First-principles data

Ca1 O3, slab cut parallel to the (010) plane, thickness ≈ 9 Å by PBEsol → electron affinity 2.42 eV
CaI2 [R-3m], sheet, 2 layers by HSEsol → electron affinity 2.56 eV
Cs1 Na1 S2 Zn1, slab cut parallel to the (001) plane, slab thickness of about 8 Å, indexed in the ordered cell, S atoms nearest the surface replaced with O by HSE06 → electron affinity 1.29 eV
In2AlAs3 [Cmc21], (110) surface, 12.4 Å film by HSE06 → electron affinity 3.80 eV
O3 Os1 Sr1 [C2/m, monoclinic], (0 0 1) surface, t_film = 16.4 Å by HSE06 → electron affinity 4.44 eV
In8 S2 Se5 Te1 [Pm, monoclinic], ultrathin sheet, 2-layer-thick film by r²SCAN+D3(BJ) (remark: doubtful) → electron affinity 4.27 eV
titanium diselenide [Fd-3m, cubic], (0 0 1) surface, t_film = 7.5 Å by HISS → electron affinity 5.29 eV
Bi1 Cu1 S2 [Fdd2, orthorhombic], (1 0 0) surface, t_film = 7.6 Å by MS-PBEl → electron affinity 3.13 eV
SrSO3 [P21/m], (010) surface, 5.3 Å film by LDA → electron affinity 1.95 eV
Cd1 Se2 Te2 Zn3 [P3m1, trigonal], (11-20) surface, t_film = 10.5 Å by HSE06 → electron affinity 3.58 eV
Ca2 Na3 O6 Ta1 [Fddd, orthorhombic], (0 0 1) surface, t_film = 9.8 Å by optB88-vdW → electron affinity 1.29 eV
ordered GaP0.5Sb0.5 [P3m1, trigonal], (11-20) surface, t_film = 10.2 Å by r²SCAN+rVV10 → electron affinity 3.90 eV
Cd1 Pb4 S3 Se2 [R3m, rhombohedral], (11-20) surface, t_film = 6.2 Å by HISS (remark: doubtful: the cell's symmetry or starting geometry may have kept it from a lower structure) → electron affinity 3.95 eV
Ca1 Cl2 Cs2 I2 [I4/mmm, tetragonal], (1 0 0) surface, t_film = 5.4 Å by PBEsol+D3(BJ) → electron affinity 0.82 eV
Cd2 Pb4 S3 Se3 [C2/m, monoclinic], (0 1 0) surface, t_film = 18.5 Å by r2SCAN → electron affinity 3.72 eV
TlNiGaF6 [P312], (11-20) surface, 7.8 Å film by PBEsol → electron affinity 5.19 eV
Cs2 F6 Ir1 K1 [Fm-3m, cubic], (1 1 0) surface, t_film = 12.8 Å by r²SCAN+SOC → electron affinity 1.44 eV
Bi1 Ca1 Cu1 [Pnma, orthorhombic], (0 1 0) surface, t_film = 6.9 Å by r2SCAN → electron affinity 3.69 eV
Rb1 Sc1 Te2 [R-3m, rhombohedral], (11-20) surface, t_film = 4.3 Å by LDA → electron affinity 3.27 eV
Pt1 Se4 Ti1 [C2/m, monoclinic], ultrathin sheet, 2-layer-thick film by SOGGA → electron affinity 4.80 eV
As1 Ga3 In1 P3 [R3m, rhombohedral], (11-20) surface, t_film = 5.9 Å by HSE06 → electron affinity 4.63 eV
SrCa2O3 [P-3m1], (10-10) surface, 9.0 Å film by sX-LDA → electron affinity 2.53 eV
Hg1 S1 Te4 Zn4 [R3m, rhombohedral], (11-20) surface, t_film = 4.3 Å by EV93 → electron affinity 2.85 eV
Ba2TeH2 [I4/mmm], (101) surface, 12.4 Å film by HISS+SOC → electron affinity 0.69 eV
TiSnS3Se, neutral Sn-on-Ti antisite (next to 4 S and 2 Se) in a sheet, 36-atom cell by HSE06 (remark: doubtful) → electron affinity 5.38 eV
Cs1 Rh1 Se2 [P-3m1, trigonal], (11-20) surface, t_film = 11.6 Å by vdW-DF2 → electron affinity 3.11 eV
Ag2Zn2TeO6 [C2/m], (010) surface, 13.8 Å film by PBEsol → electron affinity 4.40 eV
Br2 Cl4 Cs2 Te1 [I4/mmm, tetragonal], (1 0 0) surface, t_film = 7.5 Å by r2SCAN → electron affinity 3.72 eV
N6 Sr1 [Fddd, orthorhombic], (0 1 0) surface, t_film = 5.7 Å by TPSS → electron affinity 1.61 eV
Sn2O3 [R-3], sheet, 2 layers by r²SCAN+rVV10 → electron affinity 2.60 eV
Al1 In4 P2 Sb3 [C2, monoclinic], (1 0 0) surface, t_film = 4.9 Å by PBEsol → electron affinity 4.44 eV
calcium orthostannate [Pbam, orthorhombic], (1 0 0) surface, t_film = 14.3 Å by HSE06 → electron affinity 3.49 eV